BEEF-vdW run on Co₄PdNi (P6̄m2), (112̄0) surface plane, film thickness 7.6 Å (remark: doubtful: it includes the strain energy of another functional's geometry) finished: surface energy σ = 2.1 J m⁻²
HISS+SOC run on CuPbAsO₄ (P1̄), (0 1 0) surface plane, film thickness 11.4 Å finished: CBM depth below vacuum = 3.3 eV
r²SCAN run on chalcopyrite CdSnP₂, substitutional Ti on the Sn site, 1-in-8 replacement finished: substitution energy E_sub = -1.0 eV
HSE06+D3(BJ) run on In₃Se₂S (C2/m), substitutional P on the S site, 1-in-6 replacement (remark: doubtful: it includes the strain energy of another functional's geometry) finished: substitution energy E_sub = 2.3 eV
PBEsol run on ThSi2-type YSi₂ (I4₁/amd), (1 1 0) surface plane, film thickness 8.3 Å finished: surface energy σ = 0.9 J m⁻²
PBE0-1/3+SOC run on IrGeSe (P1̄) finished: theoretical largest energy gap near the Fermi level = 2.537 eV, theoretical E_gap (HOMO-LUMO) = 2.537 eV
HSE06 run on Ni₃GeSi₂, (001) surface slab, thickness ≈ 8 Å, indexed as {101} in the underlying tetragonal cell, Pt substituted for the outermost Ni finished: N(E) within ~0.2 eV of E_F = 0.338 states/eV per atom
HSE06 run on La₃Cu₂BiO₈ (P4mm) (remark: doubtful: a missing or small moment may come from starting with too little spin, or none) finished: max. atomic spin moment m_s = 0.000 Bohr magnetons